DFT results

compound & case & functional & remark & result \\
\hline
(2×1) reconstruction of clean Si(001) & band of the O-H stretch of OH bonded to Ge (one mode per cell) at the reacting site after the step H2O(g) → OH* + H* (at neighbouring atoms of two dimers in one row (bare Ge and bare Ge)), 2.4 nm² cell & PBEsol & not checked against measurements; the product may have lower forms & infrared intensity (per cell, field normal to the surface) 3.3 km/mol \\
bare Ni(111) & ordered monolayer of the alkyne C8H6 (R-C≡CH → RCC* + ½ H2, R = phenyl), 3.85 molecules per nm², 2 per cell & optB88-vdW on rev-vdW-DF2 geometries & not checked against measurements; uncertain by about 0.2 μB & change in the ferromagnetic slab's spin moment on coating -1.5 μB per molecule \\
pre-reactive complex for gas-phase ligand exchange between ZrH2F2 and AlH3 to form ZrH3F and AlH2F & singlet & PW6B95-D3(BJ)//ωB97X-D3(BJ) & not checked against measurements & enthalpy at 298 K relative to the separated reactants -169.9 kJ/mol \\
GaSb & Si-for-Sb substitution (SiSb), charge -1, atom: Ga with 1 Si at 2.43 Å and 3 Sb at 2.68 to 2.69 Å, 2.4 Å from the defect & r2SCAN ΔSCF & such values missed their lab check, which had only other elements; one k-point can split like atoms by about 0.3 eV & core-level Ga 2p binding-energy shift (relative to the perfect crystal) -0.40 eV; initial-state part of the Ga 2p shift (relative to the perfect crystal) -0.40 eV; final-state (screening) part of the Ga 2p shift (relative to the perfect crystal) 0.00 eV \\
water-solvated [GeF(OH)(H2O)] complex & trigonal pyramidal, singlet & B3LYP-D4/C-PCM with 12 explicit outer waters & - & mean bond length from Ge to F 1.917 Å; mean bond length from Ge to hydroxide 1.875 Å; mean bond length from Ge to water 2.005 Å; number of hydrogen bonds donated to the outer waters 3; number of hydrogen bonds accepted from the outer waters 4 \\
the reaction MoI4* → MoI3* + I* on Mo(110) precovered with 10.7 O per nm² & 1.12 nm² cell & rev-vdW-DF2 & this method missed its lab check on clean surfaces' barriers; the layer rearranges into a higher form than its reference, and a lower one may exist; it may split as it lands; the layer has a lower arrangement that the search missed; the saddle has no imaginary mode on a rigid slab & activation barrier from the adsorbed reactant 0.92 eV \\
N_O defect in a-In-Ga-O (In/Ga = 1/5) & mean over sites & HISS & a learned potential made the glass; not checked against measurements, and a related check on crystals missed; a single hole may be bound too weakly & effective correlation energy U 0.46 eV \\
a-In–Ga–Zn–O with cation ratio In:Ga:Zn = 10:1:1 & O atom (neighbours Ga at 1.86 Å (which has 4 O), In at 2.03 Å (5 O), In at 2.10 Å (6 O)), defect-free, quenched sample 7, 1 eV broadening, energy scale calibrated to ZnO's measured peak & r2SCAN with half a core hole & such values missed their lab check; a learned potential made the glass & onset of the O K-edge absorption (where the cross-section reaches 0.25 Mb) 531.56 eV; centroid of the O K-edge absorption (over 528 to 548 eV) 538.83 eV; peak energy of the O K-edge absorption (1st of 2 peaks) 534.2 eV; peak energy of the O K-edge absorption (2nd of 2 peaks) 539.1 eV \\